We ran RPBE//r2SCAN+rVV10 on the etch step *RhBr + *Br → RhBr2(g) (the Rh is an adatom, and takes Br from the terrace) on Rh(111) with a terrace Br density of 1.0 per nm² (0.99 nm² cell) (remark: not checked against measurements; its electronic state is in doubt; r2SCAN+rVV10's magnetism here may be an artefact; the open-shell product is less sure) and found that its E_rxn to the isolated products is 2.88 eV and its energy to desorb the gaseous product is 3.11 eV.
When CH₂CO(a) → CHCO(a) + H(a) on the Ru(10-11) facet is calculated with RPBE//rev-vdW-DF2 (remark: not checked against measurements), the ΔE of reaction with adsorbates at infinite separation is -0.13 eV.
We ran rev-vdW-DF2//r2SCAN+rVV10 on the reaction O-SiMe2(NMe2)* + O3 → O-SiMe2(NMeCH2-OOOH)* (oxidant's insertion; following O-H* + SiMe2(NMe2)2 → O-SiMe2(NMe2)* + HNMe2; the grafted Si is bonded to one O of the surface) on α-cristobalite SiO2(101) with 4.9 single silanols per nm² (1.63 nm² cell) (remark: not checked against measurements) and found that its energy change on going from the separated reactants to the product is -1.82 eV and its E(product, best site found) − E(separated reactants) is -2.21 eV.
When the reaction AlBrI₂(a) → AlI₂(a) + Br(a) on Al-terminated γ-TiAl(110) is calculated with RPBE//rev-vdW-DF2 (remark: this method puts whole depositions too far uphill), the ΔE of reaction with adsorbates at infinite separation is -0.06 eV.
We ran rev-vdW-DF2//r2SCAN+rVV10 on the reaction MoF6 → MoF5* + F* at a full inhibitor layer of bis(dimethylamino)dimethylsilane (bound by SiMe2(NMe2)2 → SiC4H12N* + C2H6N*; 1.3 per nm²) on clean W(110) (1.48 nm² cell) (remark: not checked against measurements; other bonds change too; the inhibitors move aside, over an unknown barrier) and found that its energy of the adsorbed products relative to the separated reactants is -3.56 eV.
We ran rev-vdW-DF2 on the elementary step SiH₂OC(CH₃)(CHC(CH₃)(O))(ads) → acac(ads) + SiH₂(ads) on the Ni(111) surface (acac: acetylacetonate) (remark: not checked against measurements) and found that its ΔE of reaction with adsorbates at infinite separation is 0.29 eV.
We ran RPBE//rev-vdW-DF2 on the reaction Mo(PhEt)2* + O* → Mo(PhEt)* + cyclo[C(CH2CH3)(O)CHCHCHCHCH]* on Mo(110) (PhEt: ethylbenzene) (remark: this method puts whole depositions too far uphill) and found that its ΔE of reaction with adsorbates at infinite separation is -0.71 eV.
We ran r2SCAN+rVV10//rev-vdW-DF2 on the reaction Ti(CH3NCH2)(N(CH3)2)Cl2* → Ti(N(CH3)2)Cl2* + CH3NCH2* on Si/Ti-terminated C54-TiSi2(131) (axes a < b < c) (remark: this method puts whole depositions too far uphill) and found that its ΔE of reaction with adsorbates at infinite separation is -0.82 eV.